DFT results

Task: estimate the hybrid DFT (HSE06) result for Cu2S (space group P43212).
Answer: calculated band gap 1.8 eV
When Cu2S (phase not stated) is measured, the band gap is 1.2 eV.

Q: What does r2SCAN+U give for α-MnNaO₂ (space group C2/m, monoclinic)?
A: The calculated band gap is 2.2 eV.

Q: What does DFT (r2SCAN) give for Ta₈Ti₇SrC₁₆ (space group P1̄, triclinic)?
A: The calculated band gap is 0.0 eV.

Q: What does hybrid DFT (HSE06) give for Al₇La₂₄SbO₄₈ (space group Cm, monoclinic)?
A: The calculated band gap is 3.5 eV.

Task: estimate the DFT (r2SCAN) result for V₁₆OSe₁₅ (space group Fmm2, orthorhombic).
Answer: calculated band gap 1.1 eV

Task: estimate the HSEsol result for V₂MgO₆ (space group C2/m, monoclinic).
Answer: calculated band gap 4.3 eV

Task: estimate the hybrid DFT (HSE06) result for ZnMg₂LaP₃ (space group P6₃/mmc, hexagonal).
Answer: calculated band gap 1.1 eV

Task: estimate the r2SCAN+rVV10 result for RhNiAs₆ (space group C2/m, monoclinic).
Answer: calculated band gap 0.0 eV

Q: What does HSE06 with spin-orbit coupling give for CuAu-ordered GaAlAs2 (space group P-4m2)?
A: The calculated band gap is 1.7 eV.

Task: estimate the r2SCAN+rVV10 result for SnIn₂Br₆ (space group R3, rhombohedral).
Answer: calculated band gap 2.2 eV

Task: estimate the hybrid DFT (HSE06) result for Ta₄SrO₁₁ (space group P6₃22, hexagonal).
Answer: calculated band gap 5.1 eV

Q: What does r2SCANh give for SnNiLiO₄ (space group Imma, orthorhombic)?
A: The calculated band gap is 1.5 eV.

Q: What does GW (G0W0@r2SCAN) give for HfSiO₄ (space group I4₁/amd, tetragonal) (start: r²SCAN)?
A: The calculated band gap is 8.2 eV.
As measured, HfSiO4 (amorphous) has a band gap of 6.0 eV.

Q: What does r2SCAN+rVV10 give for BiBa₃N (space group P6₃/mmc, hexagonal)?
A: The calculated band gap is 1.1 eV.

Task: estimate the r2SCANh result for inverse spinel SnZn₂O₄ (space group Imma, orthorhombic).
Answer: calculated band gap 2.6 eV

Q: What does hybrid DFT (HSE06) give for Nb₈In₇KF₄₈ (space group R3̄, rhombohedral)?
A: The calculated band gap is 3.8 eV.

Q: What does hybrid DFT (HSE06) give for K2Zn3SiAs4 (space group C222)?
A: The calculated band gap is 1.0 eV.

Q: What does PBE0 give for MoHf₇Cr₈F₄₈ (space group I4/mmm, tetragonal)?
A: The calculated band gap is 2.2 eV.

Task: estimate the hybrid DFT (HSE06) result for BiScS3 (space group Pnma).
Answer: calculated band gap 2.2 eV

Q: What does hybrid DFT (HSE06) give for defect chalcopyrite ZnGa2S4 (space group I-4)?
A: The calculated band gap is 3.5 eV.

Task: estimate the r2SCAN+U result for Fe₁₅Ge₈O₃₆ (space group P1̄, triclinic).
Answer: calculated band gap 0.9 eV

Task: estimate the DFT (r2SCAN) result for Ga₂Th (space group I4₁/amd, tetragonal).
Answer: calculated band gap 0.0 eV
In experiments on it, the band gap is 0 eV (Cc type, tetragonal, a metal, no gap).

Q: What does hybrid DFT (HSE06) give for BeCa₂AsP (space group C2/m, monoclinic)?
A: The calculated band gap is 1.3 eV.

Task: estimate the hybrid DFT (HSE06) result for TlSmW2O8 (space group C2/m) (remark: 4f levels left out).
Answer: calculated band gap 3.7 eV